DFT results

the gas-phase silylation Ni(tmeda)Cl2 + SiH2Cl2 → Ni(SiHCl2)(tmeda)Cl + HCl (tmeda: tetramethylethylenediamine) was studied in ωB97X-D3(BJ), where its d(Ni-Cl) for the reacting bond of reactant 1 equals 2.21 Å, its MBO(Ni–Cl) for the reacting bond in the first reactant equals 0.83, its Hirshfeld charge of Ni in the first reactant equals 0.28 e, its reacting H-Si bond distance in reactant 2 equals 1.47 Å and its Mayer bond index for the H-Si bond that reacts in the second reactant equals 0.94. the reactant complex of the gas-phase ligand exchange Ni(tmeda)Cl2 + SiH2I2 → Ni(tmeda)ClI + SiH2ClI (triplet; tmeda: tetramethylethylenediamine) was studied in ωB97X-V, where its Ni–Cl distance (bond broken in the reaction) equals 2.24 Å, its Ni–Cl Mayer BO (bond cleaved in the reaction) equals 0.76, its Si–I distance (bond broken in the reaction) equals 2.43 Å, its Si–I Mayer BO (bond cleaved in the reaction) equals 1.11, its Ni-I internuclear distance for the bond formed in going from reactants to products equals 3.58 Å and its Ni-I Mayer bond order (bond formed by the reaction) equals 0.08.